First-principles data

Zr2TiNi3PdAs4 [Pm]; r²SCAN; states at the Fermi level: 0.16 per eV per atom
Cl6Fr2Re [Fm-3m, No. 225]; r2SCAN+rVV10; magnetic moment: 0.00 μB/atom
Y2Ga2Al3 [C2/m]; r²SCAN (remark: metallic, and in good metals electrons carry most of the heat); bulk over shear modulus: 1.48; longitudinal sound speed: 5.75 km/s; transverse sound speed: 3.42 km/s; mean sound speed: 3.79 km/s; Debye temperature: 416 K; minimum lattice thermal conductivity: 0.95 W/(m K)
GaGeNi6 [P4/mmm, No. 123]; r²SCAN; electrons per atom (filled shells, Ni 3d): 8.8; band centre from the Fermi level (filled shells, Ni 3d): -2.03 eV; electrons per atom (filled shells, Ga 4s): 1.3; band centre from the Fermi level (filled shells, Ga 4s): -7.43 eV; electrons per atom (filled shells, Ga 4p): 2.5; band centre from the Fermi level (filled shells, Ga 4p): -4.37 eV
Al3AuTi2 [P63/mmc, No. 194]; r²SCAN; permittivity at 633 nm (ε1): 1.0; permittivity at 633 nm (ε2): 21
CsNdTe2 [R-3m]; r2SCAN+rVV10; elastic constant (C11): 51.8 GPa; elastic constant (C12): 14.6 GPa; elastic constant (C13): 19.9 GPa; elastic constant (C33): 52.8 GPa; elastic constant (C44): 20.7 GPa; elastic constant (C14): 9.4 GPa
Cu2Ir2Ni7 [P-1, No. 2]; r²SCAN; mean Bader charge (Ni): 0.10 e; mean Bader charge (Ir): -0.49 e; mean Bader charge (Cu): 0.14 e
AlGa2SrZn [I-4m2, No. 119]; r²SCAN; quadrupole coupling size (Zn): 9.50 MHz; highest NQR line (Zn): 2.85 MHz; field gradient Vzz (Ga): 1.43 ×10²¹ V/m²; field gradient's asymmetry (Ga): 0.14; quadrupole coupling size (Ga): 5.93 MHz; highest NQR line (Ga): 2.97 MHz